DFT results

Crystal; Space group; Case; Method; ΔE vs. the undeformed cell [meV/atom]; Mean in-plane stress σ∥ (positive = tensile) [GPa]
rhombohedral ordered Cd₀.₅Zn₀.₅Te; R3m; under biaxial strain of -1% in the (0001) plane; bond-order (force field); 1.075; -0.649